Calculated properties

Compound	Case	Theory	Remark	Vacuum work function [eV]
NbOS	two-dimensional (2D) nanosheet, both in-plane lattice constants changed by -2.4%	DFT-PBEsol	doubtful	5.9
LuNbSe4	two-dimensional (2D) nanosheet	DFT-PBEsol	-	5.7
vanadium disulfide (VS2)	two-dimensional (2D) nanosheet	DFT (LDA)	-	5.7
HgSiS3	two-dimensional (2D) nanosheet	DFT (LDA)	doubtful	5.1
tantalum disulfide (TaS2)	two-dimensional (2D) nanosheet	DFT-r2SCAN	-	6.1
TaMoS4	two-dimensional (2D) nanosheet, both in-plane lattice constants changed by -0.8%	WC	-	6.0
ordered Hf0.5Ti0.5Se2	two-dimensional (2D) nanosheet	DFT (LDA)	doubtful	5.6
CuTe	sheet, +4.5% biaxial strain in its plane	DFT-PBE	-	4.9